Calculated properties

DFT (PBE) predicts that SnSi$_{2}$ (space group P3m1) (under biaxial strain of -1.2% in the (0001) plane) (remark: doubtful) has an energy difference ΔE with respect to the unstrained lattice of 3.374 meV/atom. GFN1-xTB (tight binding) gives wurtzite InN (space group P63mc) (-0.75% biaxial strain in the (10-10) plane) an energy difference ΔE with respect to the unstrained lattice of 0.780 meV/atom and an average in-plane stress (tensile positive) of -0.967 GPa.